Compound, Space group, Functional, Result, observed
NbS, "P4/nmm, #129", DFT-r2SCAN, "C33 113.2 GPa; C44 38.57 GPa; VRH Poisson's ratio 0.279; speed of sound (longitudinal, polycrystalline) 5.500 km/s; polycrystalline transverse sound velocity 3.045 km/s; Debye temperature Θ_D from the average sound velocity 401.4 K", -
SrI2, "R-3m, #166", r2SCAN+D3(BJ), C33 14.16 GPa; C44 4.54 GPa; VRH Poisson's ratio 0.283, -
CuMn2Hf, "P4/mmm, #123", DFT-PBEsol, C33 189.9 GPa; C44 76.34 GPa; highest spin moment of any atom 2.412 Bohr magnetons, -
tetragonal WB, -, DFT-HSE06, "C33 645.1 GPa; C44 254.1 GPa; VRH Poisson's ratio 0.242; speed of sound (longitudinal, polycrystalline) 6.579 km/s; polycrystalline transverse sound velocity 3.837 km/s; Debye temperature Θ_D from the average sound velocity 583.0 K", "Debye temperature 391 K (calorimetric, low-temperature specific heat)"